| crystal | space group | case | method | remark | result |
|---|---|---|---|---|---|
| stannite Cu2CdGeSe4 | - | Ru_{Cu}, with 25% ruthenium | r2SCAN | - | cell parameter a 5.786 Å; c 11.31 Å; average of the 4 shortest interatomic distances from the doping site 2.379 Å; volume change per atom 2.518 % |
| Ca4Se3(10-11) | R-3m, #166 | 10.6 Å thick layer | r2SCAN | - | average nearest-neighbor distance ⟨dNN⟩ 2.823 Å; separation of the film's two opposite outermost atomic planes 10.23 Å; minimum distance between any two atoms 2.700 Å |
| alpha-cristobalite GeO2(100) | P41212, #92 | 12.5 Å thick layer | TM | - | E_vac − E_VBM 8.02 eV |
| anti-PbCl2-type Cs2S(010) | - | 13.2 Å thick layer | r2SCAN | - | conduction band minimum below the vacuum level 0.80 eV |
| NiAg2CuIr3 | Cm | - | PBEsol | - | E_form 0.36 eV per atom |
| In2Al2NP3 | P3m1 | neutral In vacancy (next to 3 N and 1 P), 32-atom cell, from the pure elements | r2SCAN | - | ΔEf 4.57 eV |
| VFeCoGa | F-43m, #216 | Vac_{Co}⁰, 32-atom cell, μi = μi(pure element) | r2SCAN | doubtful | ΔEf 0.81 eV |
| NbMo4 | Fmmm, #69 | - | PBEsol | - | volume per atom 15.7 Å³/atom |